{"formula": "Au2CaLi2Y", "sg": "Cm", "xc": "PET-MAD-S 1.6 (machine-learned potential)", "frequency of the highest optical mode at Γ in the computed cell [cm⁻¹]": 381.9, "mixing energy relative to CaAuLi and YAuLi in the Imm2 structure [meV per atom]": -5.875}
{"formula": "As2CdP2Zn", "sg": "P1", "xc": "DFT (PBEsol)", "frequency of the highest optical mode at Γ in the computed cell [cm⁻¹]": 372.9, "mixing energy relative to CdAsP and ZnAsP in the I212121 structure [meV per atom]": -2.190}
{"formula": "Ag3PY", "sg": "P4mm", "xc": "PET-MAD-S 1.6 (machine-learned potential)", "frequency of the highest optical mode at Γ in the computed cell [cm⁻¹]": 289.1}
{"formula": "BrCl3Sr4Te2", "sg": "Cm", "xc": "rVV10", "frequency of the highest optical mode at Γ in the computed cell [cm⁻¹]": 183.8, "mixing energy relative to Sr2TeBr2 and Sr2TeCl2 in the P-3m1 structure [meV per atom]": 5.480}
{"formula": "AuBr3CsRb3", "sg": "Amm2", "xc": "r²SCAN+D4", "frequency of the highest optical mode at Γ in the computed cell [cm⁻¹]": 94.63, "mixing energy relative to Cs4AuBr3 and Rb4AuBr3 in the Cmmm structure [meV per atom]": 3.582}
{"formula": "Al2AsGaInP3", "sg": "Amm2", "xc": "DFT (PBEsol)", "frequency of the highest optical mode at Γ in the computed cell [cm⁻¹]": 427.6, "mixing energy relative to InGa3P3As and InAl3P3As in the Amm2 structure [meV per atom]": -1.307}
{"formula": "SnAs (tin arsenide)", "sg": "C2/m", "xc": "rVV10", "frequency of the highest optical mode at Γ in the computed cell [cm⁻¹]": 210.9}
{"formula": "SbSeI (antimony selenoiodide)", "sg": "C2/m", "xc": "MACE-MPA-0+D3(BJ) (machine-learned potential)", "frequency of the highest optical mode at Γ in the computed cell [cm⁻¹]": 214.1}
{"formula": "AlCu2SSe3Tl", "sg": "P1", "xc": "DFT (r2SCAN)", "frequency of the highest optical mode at Γ in the computed cell [cm⁻¹]": 397.8, "mixing energy relative to Cu2TlAlSe4 and Cu2TlAlS4 in the I-4 structure [meV per atom]": 1.980}
{"formula": "Al3CuNi2", "sg": "Imma", "xc": "EAM (force field)", "frequency of the highest optical mode at Γ in the computed cell [cm⁻¹]": 314.0, "mixing energy relative to AlCu and AlNi in the P6/mmm structure [meV per atom]": 2.559}
{"formula": "Zr3SnO8", "sg": "I-42m", "xc": "DFT (PBEsol)", "frequency of the highest optical mode at Γ in the computed cell [cm⁻¹]": 692.1}
{"formula": "CuCrO2 (cuprous chromite)", "sg": "Cmcm", "case": "under 6 GPa pressure", "xc": "MACE-MPA-0+D3(BJ) (machine-learned potential)", "remark": "doubtful: it relaxed to a cell whose proportions differ from the given one's by over 8%", "frequency of the highest optical mode at Γ in the computed cell [cm⁻¹]": 684.0}
{"formula": "Co4GeNb2Si3Ta2", "sg": "I-42m", "xc": "DFT (r2SCAN)", "frequency of the highest optical mode at Γ in the computed cell [cm⁻¹]": 373.0, "mixing energy relative to TaNbCo2Si2 and TaNbCo2Ge2 in the P-4m2 structure [meV per atom]": -1.433}
{"formula": "BrCsHRb", "sg": "R3m", "xc": "r²SCAN+D3(BJ)-ATM", "frequency of the highest optical mode at Γ in the computed cell [cm⁻¹]": 546.0}
{"formula": "YClI2", "sg": "C2/m", "xc": "HSE06+D3", "frequency of the highest optical mode at Γ in the computed cell [cm⁻¹]": 256.7}
{"formula": "As2Li3Lu", "sg": "C2/m", "xc": "DFT (PBEsol)", "frequency of the highest optical mode at Γ in the computed cell [cm⁻¹]": 475.4}
{"formula": "HgBe3STe3", "sg": "Amm2", "xc": "DFT (PBEsol)", "frequency of the highest optical mode at Γ in the computed cell [cm⁻¹]": 528.8}
{"formula": "stannite silver zinc tin sulfide", "xc": "DFT (PBEsol)", "frequency of the highest optical mode at Γ in the computed cell [cm⁻¹]": 329.4}
{"formula": "As2GeK2", "sg": "Ibam", "xc": "DFT (PBEsol)", "frequency of the highest optical mode at Γ in the computed cell [cm⁻¹]": 269.4}
{"formula": "LuSc3N2O3", "sg": "Cm", "xc": "DFT (r2SCAN)", "frequency of the highest optical mode at Γ in the computed cell [cm⁻¹]": 765.7, "mixing energy relative to Lu4N2O3 and Sc4N2O3 in the C2/m structure [meV per atom]": 10.65}
{"formula": "Au2IRb3", "sg": "Immm", "xc": "hybrid DFT (HSE06)", "frequency of the highest optical mode at Γ in the computed cell [cm⁻¹]": 84.04}
{"formula": "Ba2In2P4Sr", "sg": "C2/m", "xc": "PBE0", "frequency of the highest optical mode at Γ in the computed cell [cm⁻¹]": 318.9}
{"formula": "NaCl-type magnesium selenide", "xc": "PET-MAD-S 1.6 (machine-learned potential)", "frequency of the highest optical mode at Γ in the computed cell [cm⁻¹]": 333.9}
{"formula": "NiGe2", "sg": "Fm-3m", "xc": "DFT (r2SCAN)", "frequency of the highest optical mode at Γ in the computed cell [cm⁻¹]": 236.9}